{"compound": "gallium nitride (GaN)", "system": "In atom occupying a Ga lattice site adjacent to a Li atom occupying a Ga lattice site (InGa–LiGa), charge -1, spin 1/2, about Cs symmetry, nucleus: Ga with 4 N at 1.93 to 1.97 Å, 1.94 Å from the atom with the most spin", "method": "r2SCAN on HSE06 geometries", "nuclear quadrupole coupling constant (NQCC) of gallium-69 [MHz]": 15.2, "site spin magnetisation (Voronoi-cell integration) [electrons]": -0.008}
{"compound": "beta-gallium oxide", "space_group": "C2/m, No. 12", "system": "Sr atom occupying a Ga lattice site (SrGa), charge +1, spin 1, on the Ga site with 6 O at a mean 2.00 Å, about Cs symmetry, nucleus: Ga with 4 O at 1.81 to 1.89 Å, 1.89 Å from the atom with the most spin, mean of 2 alike", "method": "DD-PBE0 on HSE06 geometries", "remark": "a lower, rearranged state exists", "nuclear quadrupole coupling constant (NQCC) of gallium-69 [MHz]": 23.9, "site spin magnetisation (Voronoi-cell integration) [electrons]": -0.004}